DFT results

We ran r²SCAN with HSE06's shift on amorphous Ge40Ti27Ga25Ta8 oxide (remark: a learned potential made the glass) and found that its theoretical optical gap E_opt from Tauc extrapolation is 4.535 eV and its index of refraction at 633 nm is 1.938.

When a-Ge24Si26Te26Se24 is calculated with r²SCAN with HSE06's shift (remark: a learned potential made the glass; this method failed a lab check: Tauc gap, between like materials), the theoretical optical gap E_opt from Tauc extrapolation is 1.086 eV.

We ran r²SCAN with HSE06's shift on amorphous Si78Ca22 oxynitride with 70% N (remark: a learned potential made the glass) and found that its theoretical optical gap E_opt from Tauc extrapolation is 4.814 eV and its index of refraction at 633 nm is 1.902.

We ran r²SCAN with HSE06's shift on a-(HfO2)0.587(SiO2)0.326(Lu2O3)0.087 (remark: a learned potential made the glass) and found that its theoretical optical gap E_opt from Tauc extrapolation is 5.730 eV and its index of refraction at 633 nm is 1.910.